DFT results

vacancy-compensated La-doped Pca2₁ HfO2, La on 6.25% of cation sites and vacancies on 1.56% of O sites, (111) film at 0% biaxial strain, one quasi-random Hf30La2O63 cell, uniform polarization reversal with the polar and spacer layers swapping roles | r2SCAN+rVV10 | mean travel of the anions relative to the cations: 0.522 Å | effective charge of an anion over its travel: -1.94 e